{"compound": "rhombohedral BaTiO3", "space_group": "R3m", "system": "Na substituting for Ti, 1 in 7", "method": "PBEsol", "substitution energy [eV]": 10.0}
{"compound": "SrAg2Al2", "space_group": "Cmme", "system": "substitutional tin impurity at the aluminum site (4-fold site), 1-in-12 replacement", "method": "mBEEF", "remark": "doubtful: it includes the strain energy of another functional's geometry", "substitution energy [eV]": -0.3}
{"compound": "stannite Cu2HgSnSe4", "space_group": "I-42m", "system": "substitutional silicon impurity at the copper site, 1-in-8 replacement", "method": "HSE06", "remark": "doubtful: it includes the strain energy of another functional's geometry", "substitution energy [eV]": 2.9}
{"compound": "ordered Cd0.8Hg0.2Se0.2Te0.8", "space_group": "P1", "system": "substitutional gallium impurity at the cadmium site (site 4 of 4), 1-in-12 replacement", "method": "MACE-MPA-0 (machine-learned potential)", "substitution energy [eV]": 0.6}
{"compound": "La2AuGe", "space_group": "P4/mmm", "system": "substitutional copper impurity at the gold site, 1-in-8 replacement", "method": "SevenNet-l3i5 (machine-learned potential)", "substitution energy [eV]": 1.3}
{"compound": "WTi2VC4", "space_group": "R-3m", "system": "substitutional iron impurity at the tungsten site, 1-in-4 replacement", "method": "AM05", "remark": "doubtful: it includes the strain energy of another functional's geometry", "substitution energy [eV]": 1.5}
{"compound": "Ba2HgO2Br2", "space_group": "C2/m", "system": "substitutional sulfur impurity at the bromine site, 1-in-8 replacement", "method": "WC", "substitution energy [eV]": 2.7}
{"compound": "ordered In0.25Ga0.75P0.5Sb0.5", "space_group": "P-4m2", "system": "substitutional silicon impurity at the gallium site (next to 4 Sb), 1-in-12 replacement", "method": "SevenNet-0 (machine-learned potential)", "substitution energy [eV]": 0.7}
{"compound": "stannite Cu2HgSnTe4", "system": "substitutional selenium impurity at the mercury site, 1-in-4 replacement", "method": "r2SCAN", "substitution energy [eV]": 1.5}
{"compound": "Rh4CuZnGa2", "space_group": "P4/mmm", "system": "substitutional indium impurity at the gallium site (site 2 of 2), 1-in-8 replacement", "method": "HSE06", "remark": "doubtful: it includes the strain energy of another functional's geometry", "substitution energy [eV]": 0.9}
{"compound": "V5BGe3", "space_group": "P63/mcm", "system": "substitutional carbon impurity at the boron site, 1-in-4 replacement", "method": "PBEsol", "substitution energy [eV]": 0.4}
{"compound": "In3Se4", "space_group": "P-43m", "system": "substitutional sulfur impurity at the selenium site, 1-in-16 replacement", "method": "MACE-MPA-0 (machine-learned potential)", "substitution energy [eV]": 0.1}
{"compound": "Ca3NSb", "space_group": "P63/mmc", "system": "Si substituting for Sb, 1 in 6", "method": "LDA", "remark": "doubtful: it includes the strain energy of another functional's geometry", "substitution energy [eV]": 2.5}
{"compound": "Ti3N", "space_group": "R-3c", "system": "substitutional tin impurity at the titanium site, 1-in-24 replacement", "method": "N12", "substitution energy [eV]": 1.4}
{"compound": "cubic rhenium trioxide", "system": "substitutional selenium impurity at the oxygen site, 1-in-24 replacement", "method": "r2SCAN", "remark": "doubtful", "substitution energy [eV]": 4.6}
{"compound": "Pd3S", "space_group": "Cmcm", "system": "Mo substituting for Pd (10-fold site), 1 in 24", "method": "HSE06", "substitution energy [eV]": 0.9}
{"compound": "ordered In0.375Ga0.625Te0.5Se0.5", "space_group": "Pm", "system": "substitutional iodine impurity at the selenium site (site 4 of 4), 1-in-8 replacement", "method": "r2SCAN-L", "remark": "doubtful: it includes the strain energy of another functional's geometry", "substitution energy [eV]": 1.2}
{"compound": "Mg3Sc3CuGe2", "space_group": "P31m", "system": "Ga substituting for Ge, 1 in 6", "method": "PBEsol", "substitution energy [eV]": 0.6}
{"compound": "Ga6AlP6As", "space_group": "R3m", "system": "substitutional mercury impurity at the gallium site (site 3 of 6), 1-in-18 replacement", "method": "r2SCAN", "substitution energy [eV]": 2.1}
{"compound": "epsilon-titanium monoxide", "system": "substitutional lanthanum impurity at the titanium site (6-fold site), 1-in-18 replacement", "method": "LDA", "remark": "doubtful: it includes the strain energy of another functional's geometry", "substitution energy [eV]": 3.2}
{"compound": "Fe2CoGe", "space_group": "F-43m", "system": "Ru substituting for Ge, 1 in 8", "method": "r2SCAN+rVV10", "remark": "doubtful: it includes the strain energy of another functional's geometry", "substitution energy [eV]": 0.8}
{"compound": "RbAcIn2Br6", "space_group": "R3", "system": "substitutional mercury impurity at the indium site (site 1 of 2), 1-in-6 replacement", "method": "r2SCAN", "substitution energy [eV]": 1.4}
{"compound": "MgSc2CSb", "space_group": "P2/m", "system": "substitutional boron impurity at the carbon site, 1-in-6 replacement", "method": "OFR2", "remark": "doubtful: it includes the strain energy of another functional's geometry", "substitution energy [eV]": 0.7}
{"compound": "In4Ga3Sb7", "space_group": "R3", "system": "substitutional selenium impurity at the antimony site (site 2 of 3), 1-in-14 replacement", "method": "r2SCAN", "remark": "doubtful", "substitution energy [eV]": -0.3}